Ag2CdSnTe2Se2 (space group Fmm2) by r2SCAN+rVV10 -> average volume per atom 30 Å³/atom